According to LAK, W2Co3Ni3 intermetallic (R32) has a calculated E_g of 0.00 eV.
At the HSE06 level, Cu2SnS3 (Imm2) (remark: doubtful) shows a calculated E_g of 0.48 eV.
At the HSE06 level, In4PSb3 (11-20) (R3m) (9.0 Å thick film) shows a calculated E_g of 1.37 eV.
At the HSE06+D3(BJ) level, Ga2Te3Se2 (C2/m) shows a calculated E_g of 1.05 eV.